gaseous InMe(NH3), name: ammine(methyl)indium by ωB97M-V//ωB97X-D3(BJ) => cation relaxation energy (E_relaxed − E_neutral geometry) -0.30 eV
gaseous Rh(PF3)3, name: tris(trifluorophosphine)rhodium by ωB97M-V//ωB97X-D3(BJ) => cation relaxation energy (E_relaxed − E_neutral geometry) -1.04 eV, anion relaxation energy (E_relaxed − E_neutral geometry) -0.87 eV
gaseous IrBr4, name: iridium tetrabromide by ωB97M-V//ωB97X-D3(BJ) (remark: a ground state's spin is unsure; spin-contaminated) => cation relaxation energy (E_relaxed − E_neutral geometry) -0.41 eV, anion relaxation energy (E_relaxed − E_neutral geometry) -0.98 eV
gaseous CH3OO, name: methylperoxyl radical by ωB97M-V//ωB97X-D3(BJ) (remark: the ion is at best metastable) => cation relaxation energy (E_relaxed − E_neutral geometry) -0.44 eV
gaseous SiMe(OEt), name: ethoxo(methyl)silicon by ωB97M-V//ωB97X-D3(BJ) => cation relaxation energy (E_relaxed − E_neutral geometry) -0.48 eV
gaseous Sb(CF3)Cl2, name: dichloro(trifluoromethyl)antimony by ωB97M-V//ωB97X-D3(BJ) => cation relaxation energy (E_relaxed − E_neutral geometry) -0.53 eV, anion relaxation energy (E_relaxed − E_neutral geometry) -1.48 eV
gaseous In(OiPr)2, name: diisopropoxoindium by ωB97M-V//ωB97X-D3(BJ) (remark: the ion is at best metastable) => cation relaxation energy (E_relaxed − E_neutral geometry) -0.95 eV
gaseous NHBr2, name: dibromoamine by ωB97M-V//ωB97X-D3(BJ) => cation relaxation energy (E_relaxed − E_neutral geometry) -0.72 eV, E_anion(relaxed, weakly bound fragments) − E_anion(neutral geometry) -1.64 eV
gaseous Pd(OAc)2, name: bis(acetato)palladium by ωB97M-V//ωB97X-D3(BJ) => cation relaxation energy (E_relaxed − E_neutral geometry) -0.11 eV, anion relaxation energy (E_relaxed − E_neutral geometry) -1.23 eV
gaseous CoClBr, name: bromochlorocobalt by ωB97M-V//ωB97X-D3(BJ) => cation relaxation energy (E_relaxed − E_neutral geometry) -0.04 eV, anion relaxation energy (E_relaxed − E_neutral geometry) -0.06 eV
gaseous AlFBr2, name: dibromofluoroaluminium by ωB97M-V//ωB97X-D3(BJ) => cation relaxation energy (E_relaxed − E_neutral geometry) -0.52 eV, anion relaxation energy (E_relaxed − E_neutral geometry) -1.05 eV
gaseous Ge(iPr)Cl3, name: trichloro(isopropyl)germane by ωB97M-V//ωB97X-D3(BJ) => cation relaxation energy (E_relaxed − E_neutral geometry) -0.85 eV